{"formula": "CdS2Se2Zn3(010) surface", "sg": "Cm, monoclinic", "case": "5.9 Å film", "xc": "r²SCAN+D4", "ionisation energy [eV]": 6.0}